{"formula": "tetragonal praseodymium ruthenium silicide (PrRuSi)", "sg": "P4/nmm, No. 129", "xc": "r²SCAN", "ε″ (interband, 0.5 eV)": 44, "ε″ (interband, 0.75 eV)": 22, "ε″ (interband, 1 eV)": 22, "ε″ (interband, 1.25 eV)": 16, "ε″ (interband, 1.5 eV)": 14, "ε″ (interband, 2 eV)": 15}
{"formula": "Pd6AuIn2", "sg": "C2/m", "xc": "r²SCAN", "ε″ (interband, 0.5 eV)": 58, "ε″ (interband, 0.75 eV)": 28, "ε″ (interband, 1 eV)": 23, "ε″ (interband, 1.25 eV)": 20, "ε″ (interband, 1.5 eV)": 19, "ε″ (interband, 2 eV)": 13}
{"formula": "cubic thorium boride (ThB12)", "sg": "Fm-3m, No. 225", "xc": "r²SCAN", "ε″ (interband, 0.5 eV)": 8.3, "ε″ (interband, 0.75 eV)": 7.0, "ε″ (interband, 1 eV)": 8.1, "ε″ (interband, 1.25 eV)": 6.5, "ε″ (interband, 1.5 eV)": 3.2, "ε″ (interband, 2 eV)": 4.9}
{"formula": "Y4Rh2Ir", "sg": "R-3m", "xc": "r²SCAN", "ε″ (interband, 0.5 eV)": 44, "ε″ (interband, 0.75 eV)": 33, "ε″ (interband, 1 eV)": 38, "ε″ (interband, 1.25 eV)": 31, "ε″ (interband, 1.5 eV)": 26, "ε″ (interband, 2 eV)": 15}
{"formula": "hexagonal Zr-Pd-Sn compound Zr6PdSn2", "sg": "P-62m, No. 189", "xc": "r²SCAN", "ε″ (interband, 0.5 eV)": 44, "ε″ (interband, 0.75 eV)": 31, "ε″ (interband, 1 eV)": 24, "ε″ (interband, 1.25 eV)": 30, "ε″ (interband, 1.5 eV)": 29, "ε″ (interband, 2 eV)": 19}
{"formula": "tetragonal Nb-Zn-Ga compound NbZn2Ga", "sg": "P4/mmm, No. 123", "xc": "r²SCAN", "ε″ (interband, 0.5 eV)": 15, "ε″ (interband, 0.75 eV)": 13, "ε″ (interband, 1 eV)": 8.4, "ε″ (interband, 1.25 eV)": 8.5, "ε″ (interband, 1.5 eV)": 11, "ε″ (interband, 2 eV)": 15}
{"formula": "monoclinic Ca-Ni-Zn compound CaNiZn11", "sg": "C2/m, No. 12", "xc": "r²SCAN", "ε″ (interband, 0.5 eV)": 147, "ε″ (interband, 0.75 eV)": 68, "ε″ (interband, 1 eV)": 40, "ε″ (interband, 1.25 eV)": 30, "ε″ (interband, 1.5 eV)": 25, "ε″ (interband, 2 eV)": 24}
{"formula": "rhombohedral lanthanum platinum telluride (La2PtTe)", "sg": "R3m, No. 160", "xc": "r2SCAN+rVV10", "ε″ (interband, 3 eV)": 8.3, "ε″ (interband, 5 eV)": 6.8}